Computed values

compound & space group & case & method & remark & result \\
\hline
TaHf$_3$CN$_3$ & #221 & - & DFT (PBEsol) & - & density of states within about 0.2 eV of the Fermi energy 0.297 states/eV per atom \\
InPS$_3$Se & #1 & - & PET-OMAD-S+D3(BJ) (machine-learned potential) & - & bulk elastic modulus 28 GPa \\
HfAg$_3$KSe$_4$ & #215 & - & PET-OMat-S (machine-learned potential) & - & Voigt–Reuss–Hill shear modulus 4.79 GPa; modulus of elasticity (Hill average) 13.60 GPa; stiffness matrix element C11 42.98 GPa; stiffness matrix element C12 20.58 GPa; stiffness matrix element C44 2.49 GPa; ν (Hill average) 0.419 \\
WMoNaCs$_3$O$_8$ & #156 & +1% biaxial strain in the (0001) plane, other dimensions held & r2SCAN meta-GGA & - & average distance from each atom to its closest neighbor 2.097 Å; min. Mo–1NN distance 1.754 Å; maximum distance from Mo to its first-shell neighbors 1.780 Å \\
CaLiP & #189 & - & r2SCAN meta-GGA & - & atomic volume 19.4 Å³/atom \\
ZnPd$_2$Ti$_3$ & #99 & - & HSE06 hybrid DFT & - & density of states within about 0.2 eV of the Fermi energy 0.480 states/eV per atom; near-E$_F$ spin polarization 2.35 %; maximum local spin moment 1.019 μB \\
PdTa$_2$Sb$_3$ & #115 & - & r2SCAN meta-GGA & - & density of states within about 0.4 eV of the Fermi energy 0.564 states/eV per atom \\
Zn$_5$Sr & #191 & - & LDA (VWN) & doubtful & density of states within about 0.2 eV of the Fermi energy 0.361 states/eV per atom \\